Simulation summary

- perovskite-type NbO3Rb (space group Amm2, no. 38): PBEsol (remark: the same calculation in r2SCAN+rVV10 missed its lab check; the perovskite cell is probably only metastable; a very soft mode makes the permittivity uncertain along one axis; the soft mode is very sensitive to the pseudopotentials; the cell is polar, so this may be a frozen ferroelectric's response; one mode may be slightly unstable) static dielectric constant (at 0 K) 444
- MgO (space group Fm-3m, no. 225), Li_Mg-Sc_Mg complex, charge +1, spin 1/2, about Cs symmetry, nucleus: Sc with 6 O at 2.06 to 2.13 Å, part of the defect, 3.6 Å from the atom with the most spin: DD-PBE0 on HSE06 geometries (remark: not checked against measurements; HSE06, which gave the structure, may spread the hole too far) quadrupole coupling eQVzz/h of ⁴⁵Sc 2.94 MHz
- CMo2 (space group Pbcn, no. 60), Bi_C defect, rich limits set by the pure elements or spontaneous vacancies, ignoring other compounds: PBEsol on r2SCAN geometries (remark: not checked against measurements) solution energy (Mo-rich, Bi from bulk Bi) 8.35 eV, solution energy (C-rich, Bi from bulk Bi) 8.95 eV
- anatase O2Ti, Al_Ti-Y_Ti complex, charge 0: r²SCAN Bader charge of O (one atom 0.8 Å from the defect's centre) -0.81 e, Bader charge of O (one atom 2.2 Å from the defect's centre) -0.71 e, Bader charge of O (mean over 3 atoms 2.6 Å from the defect's centre) -1.28 e, Bader charge of Ti (one atom 2.8 Å from the defect's centre) 2.25 e, Bader charge of O (mean over 2 atoms 2.9 Å from the defect's centre) -1.20 e, Bader charge of O (one atom 3.0 Å from the defect's centre) -1.19 e
- wurtzite OZn, Bi_Zn defect, charge +2, spin 1/2, about C3v symmetry, nucleus: Bi with 4 O at 2.10 to 2.11 Å, part of the defect, 2.1 Å from the atom with the most spin: DD-PBE0 on HSE06 geometries net spin on the atom (in its Voronoi cell) 0.140 electrons
- c-Si, Se_Si-Cl_i complex, charge 0, Cs symmetry: RPBE at r2SCAN's lattice bond length Cl-Si (at the defect, 64-site cell, one k-point) 2.095 Å
- Co(CF3)(CO)4⁻(g) → Co(CO)4(g) + CF3⁻(g): ωB97M-V//ωB97X-D3(BJ) (remark: not checked against measurements; the double hybrid and the other functionals disagree) dissociation energy at 0 K 1.49 eV
- amorphous CaMgSi2O6 network, one H2O molecule, at one cell's bottleneck, in a ring of 3 Ca, 1 Mg, 2 Si and 6 O atoms, centred 1.14 Å from the nearest atom of the undisturbed glass, closest contact H to O 1.37 Å: r2SCAN+rVV10 (remark: not checked against measurements; a learned potential made the glass; bonds of the glass change; for the intact gas, which may also react with the glass; a lower path may be missing) barrier to permeation (highest point of the easiest path through the glass, relative to the free gas) 1.32 eV, barrier to diffusion (highest point of the easiest path through the glass, relative to the lowest site) 2.40 eV, zero-point correction to the barrier to permeation 0.10 eV
- one additional He atom incorporated in an amorphous Ta2N matrix, mean over cells, without zero-point energy: RPBE on rescaled r2SCAN geometries (remark: not checked against measurements; a cell of the glass isn't fully settled; a most stable site has a host atom moved to another place, and a lower one may have been missed; a learned potential made the glass) solution energy at the most stable site (per atom, from He gas) 1.36 eV
- amorphous oxide with a metal composition of In:Ga:Zn = 1:2:1, O atom (bonded to 2 Ga and 1 Zn; 3.60 Å from the defect) at an O vacancy holding one H (charge -1; as H on metal; the missing O was bonded to 1 In, 1 Ga and 1 Zn; nearest metals Ga at 1.8 Å, Zn at 2.1 Å, In at 2.6 Å, Zn at 3.0 Å and Ga at 3.2 Å): HSE06 on r2SCAN geometries (remark: such values missed their lab check; a learned potential made the glass; it may ionize in a larger cell; metals trap two of the electrons, and in HSE06 such forms are almost never as stable as charge +1) quadrupole coupling C_Q of ¹⁷O 5.67 MHz
- O-substituted TiN(100) (1.4 O per nm² on N sites), initially bare, recoil ejection of Ti from the surface, kick along the outward normal to the Ti atom, which has 4 Ti-N and 1 Ti-O bonds to the surface and lies 0.20 Å below the highest atom, 0.71 nm² cell at 0 K, one trajectory after a recoil of 8.854 eV: r2SCAN molecular dynamics magnetic moment within the Ti's atomic spheres (at 9.01 fs) 0.80 μB, magnetic moment within the Ti's atomic spheres (at 18.96 fs) 1.25 μB, magnetic moment within the Ti's atomic spheres (at 28.37 fs) 1.61 μB, magnetic moment within the Ti's atomic spheres (at 42.15 fs) 1.93 μB, magnetic moment within the Ti's atomic spheres (at 58.84 fs) 2.28 μB, magnetic moment within the Ti's atomic spheres (at 81.29 fs) 2.42 μB
- 2L AlS with parallel GaSe-type layers, sliding AbbA BccB → AbbA CaaC, sites lettered from the bottom, anions in capitals: HSE06-D3(BJ) on r2SCAN+rVV10 geometries (remark: not checked against measurements) change in the electrostatic potential step (vacuum above minus below) -22.9 mV, switchable 2D polarization (half the magnitude of the change in the vertical dipole per area) 0.101 pC/m
- gaseous WCl5(SMe2), name: pentachloro(dimethyl sulfide)tungsten: G0W0@ωB97X-D3(BJ)//ωB97X-D3(BJ) (remark: not checked against measurements) binding energy of occupied level 1 (counted from the highest, with levels of like energy grouped) 8.3 eV, binding energy of occupied level 2 (counted from the highest, with levels of like energy grouped) 10.5 eV, binding energy of occupied level 3 (counted from the highest, with levels of like energy grouped) 10.6 eV, binding energy of occupied level 4 (counted from the highest, with levels of like energy grouped) 11.1 eV, binding energy of occupied level 5 (counted from the highest, with levels of like energy grouped) 11.3 eV, binding energy of occupied level 6 (counted from the highest, with levels of like energy grouped) 11.7 eV
- Ag diffusion along the Σ17 (410)[001] symmetric tilt grain boundary in fcc Cu: RPBE (remark: the same calculation in r2SCAN missed its lab check) migration barrier of the pair of substitutional Ag and a vacancy on Cu sites (along [001]) 1.01 eV, migration barrier of the pair of substitutional Ag and a vacancy on Cu sites (along [1-40]) 1.42 eV
- amorphous Ga-Zn-O with Ga:Zn = 2:1, O atom (bonded to 2 Ga and 1 Zn; 3.58 Å from the defect) at an O vacancy (charge 0; the missing O was bonded to 3 Ga; nearest metals Ga at 1.5 Å, Ga at 1.9 Å, Ga at 2.2 Å, Ga at 3.1 Å and Zn at 3.4 Å): r²SCAN (remark: such values missed their lab check; a learned potential made the glass; includes a lasting rearrangement of the glass) quadrupole coupling C_Q of ¹⁷O 5.36 MHz, field-gradient asymmetry η 0.29
- the reactant complex of the gas-phase reaction MoH2Cp2 + Si(OH)(CH3)(OSiH3)2 → MoH(OSi(CH3)(OSiH3)2)Cp2 + H2, singlet; second reactant: a molecular model of a silanol beside a methyl; surface modeled: a low-k organosilicate: ωB97X-D3(BJ) Mo-H distance (bond that the reaction breaks) 1.68 Å, Mo-H Mayer bond order (bond that the reaction breaks) 0.83, H-O distance (bond that the reaction breaks) 0.97 Å, H-O Mayer bond order (bond that the reaction breaks) 0.85, Mo-O distance (bond that the reaction forms) 3.77 Å, Mo-O Mayer bond order (bond that the reaction forms) 0.00